When Ba3NiTa2O9 (barium nickel tantalate) (#164) is calculated with r²SCAN+U, the energy of formation is -3.14 eV/atom.

When FeSbTe (P21/c) (no spin) is calculated with r²SCAN, the energy of formation is 0.02 eV/atom.

We ran r²SCAN on Rh5Pt (#65) and found that its energy of formation is -0.02 eV/atom.

When BiInO2 (P63/mmc) is calculated with r²SCAN, the energy of formation is -1.36 eV/atom.